DFT results

formula; symmetry; system; functional; work function φ [eV]; expt.
(11-20)-oriented Co3AgCu2 surface; P3m1; t_film = 6.4 Å; r2SCAN meta-GGA; 4.33; -
Ta5Mo2; -; (001)-cut slab, around 14 Å thick, {310} surface in the parent cubic setting, substitutional Nb on the outermost Ta sites; DFT (PBEsol); 3.70; -
(0001)-oriented Co surface; R-3m; t_film = 22.6 Å; r2SCAN meta-GGA; 4.57; Co (P63/mmc): work function 5.2 eV (single crystal, (0001) face, angle-resolved photoemission)
WRh8; -; (110)-cut slab, t_film ≈ 11 Å, surface ∥ parent {100}_cubic; DFT-LDA; 5.23; -